Simulation summary

C_Si + F near the 4H-SiC/SiO2 interface (polar faces) (0.8 Å from the SiO2/4H-SiC(0001) Si-face interface (interface 1), on the 4H-SiC side) was studied in hybrid DFT (HSE06) (remark: one site in one model; not checked against measurements), where its ΔE_pass (molecular F2 reference, EF at 4H-SiC midgap, negative if exothermic) equals -4.18 eV and its energy of passivation by HF with release of 1/2 H2 (exothermic if negative), Fermi level at mid-gap of 4H-SiC equals -1.27 eV.